Computed values

trigonal silver aluminum telluride in P-3m1, +1.5% biaxial strain in the (0001) plane by GGA-PBE => electronic DOS in a window of about ±0.2 eV centered on the Fermi energy 0.168 states/eV per atom, average vF 4.293 10⁵ m/s, strain-induced change in total energy 2.499 meV per atom, mean biaxial stress (tension positive) 1.125 GPa
hexagonal Ge1 Pd6 Si2 in P-6, at 9 GPa by PW91 => electronic DOS in a window of about ±0.2 eV centered on the Fermi energy 0.231 states/eV per atom